DFT results

Compound & Symmetry & Case & Theory & Remark & Result \\
\hline
the reaction Co(CH2CCH2)(CO)3* → Co(CO)3* + CH2CCH2* on Co(0001) & - & - & harmonic transition-state theory on rev-vdW-DF2 & this method missed its lab check on barriers; a ligand is bound by another atom than usual; the program warned about an electronic state & log10 of the backward rate constant in site⁻¹ s⁻¹ at 300 °C and unit coverages 9.5 \\
SiH$_{3}$O neutral loss (SnCl$_{3}$(OSiH$_{3}$)⁻ → SnCl$_{3}$⁻, gas phase) & - & - & ωB97M-V//ωB97X-D3(BJ) & not checked against measurements & energy change on dissociation at 0 K 2.09 eV \\
aluminum nitride (AlN) & P6$_{3}$mc & wurtzite, (10-10)[0001] shear, all other stress components relaxed & r2SCAN & - & frequency of the softest non-translational phonon mode in a small supercell under 17.5% shear strain (negative values denote imaginary modes) 4.35 THz; frequency of the softest non-translational phonon mode in a small supercell under 24.5% shear strain (negative values denote imaginary modes) 3.37 THz \\
iridium telluride (IrTe$_{2}$) & C2 & relaxed using the r2SCAN functional, b the shortest axis and c the longest & LAK + Boltzmann transport with a constant mean free path & the same calculation in r2SCAN missed its lab check; without dispersion, so weakly bound layers or chains may lie too far apart; the mean Hall coefficient's sign depends on the scattering that is assumed; so anisotropic that a polycrystal's value can lie far from the mean & direction-averaged initial slope dρ_H/dB of the ordinary Hall resistivity at 295 K (negative if electron-like) 5.30 ×10⁻¹⁰ m³/C \\
diamond cubic Si & Fd-3m & interstitial vanadium (V, which isn't a vacancy), charge +1, spin 2, about D2d symmetry, nucleus: Si with 4 Si at 2.33 to 2.41 Å and 1 V at 2.48 Å, 2.48 Å from the atom with the most spin, mean of 4 alike & PBEsol on HSE06 geometries & the ground state is unsure; not a gapped ground state in this method; the isotropic part lacks core polarization & ²⁹Si Fermi contact term 3.82 MHz; axial spin-dipolar term b of the ²⁹Si A-tensor (A∥ = a$_{iso}$ + 2b) -0.71 MHz \\
gas-phase reaction [LiMe]2 → 2 LiMe & - & - & a collision-limit estimate on ωB97M(2)//PBE0-D3(BJ) & not checked against measurements & log10 of the upper limit to the high-pressure-limit rate constant (s⁻¹) at 200 °C -3.5; log10 of the upper limit to the high-pressure-limit rate constant (s⁻¹) at 300 °C 0.0; log10 of the upper limit to the high-pressure-limit rate constant (s⁻¹) at 400 °C 2.5 \\
aqueous-phase Si–C bond cleavage by H2O in a Si(CH$_{3}$)$_{3}$-CH$_{3}$ cluster model of low-k organosilicate glass & - & 3 further explicit waters, in pure water, dissociative path & LC-ωPBE-D3(BJ)/SMD//B3LYP-D4 & this method missed its lab check & ΔG$_{RC}$ relative to isolated reactants (T = 25 °C) 21.4 kJ mol⁻¹; Gibbs energy of the first transition state relative to the separated reactants (Si-C breaks and H transfer, 25 °C) 219.4 kJ/mol; Gibbs energy of the reaction intermediate referenced to the infinitely separated reactants (after bond scission, with no group in its place, 25 °C) 212.4 kJ mol⁻¹; Gibbs free energy of the product complex relative to the separated reactants at 25 °C -71.6 kJ mol⁻¹ \\
oxidative addition reaction PtCl2(CO) + H2 → PtH2Cl2(CO) in the gas phase & - & - & ωB97M-V//ωB97X-D3(BJ) & this method missed its lab check on transition metals' reaction enthalpies; a species has a lower, rearranged form & enthalpy of reaction at 298 K -18.5 kJ mol⁻¹; Gibbs free energy change for the reaction at 100 °C and 1 bar 20.4 kJ mol⁻¹; Gibbs free energy change for the reaction at 200 °C and 1 bar 31.0 kJ mol⁻¹; Gibbs free energy change for the reaction at 300 °C and 1 bar 41.6 kJ mol⁻¹; Gibbs free energy change for the reaction at 400 °C and 1 bar 52.2 kJ mol⁻¹ \\